Computed values

* K₂B₄O₅(OH)₄·H₂O (P1̄, no. 2): r2SCAN electron mass (at 22° from [1−10]) 0.56 m_e, electron mass (at 23° from a) 0.62 m_e, electron mass (at 19° from the normal to the ab plane) 0.69 m_e
* MnPaAsO₆ (P3̄1c, no. 163): r2SCAN+U electron mass (in the ab plane) 13 m_e, electron mass (along c) 43 m_e
* BaCuF₅ (Immm, no. 71): r2SCAN electron mass (along b) 2.2 m_e, electron mass (along c) 6.4 m_e
* K₃Na₃HgF₈ (R3̄m, no. 166): r2SCAN electron mass (in the ab plane) 0.89 m_e, electron mass (along c) 0.96 m_e
* C₁₅H₁₅ClCuN₃ (Cmc2₁, no. 36): r2SCAN+rVV10 electron mass (along b) 5.3 m_e, electron mass (along a) 8.5 m_e, electron mass (along c) 18 m_e
* tetragonal perovskite PbVO₃: r2SCAN+U electron mass (in the ab plane) 4.8 m_e, electron mass (along c) 11 m_e
* Hf3ZrO8 (I-42m): r2SCAN electron mass (in the ab plane) 0.90 m_e, electron mass (along c) 3.4 m_e
* Cu₂(AsO₄)Cl (P2₁/m, no. 11): r2SCAN electron mass (along b) 9.7 m_e, electron mass (at 3° from [101]) 12 m_e, electron mass (at 8° from [10−1]) 15 m_e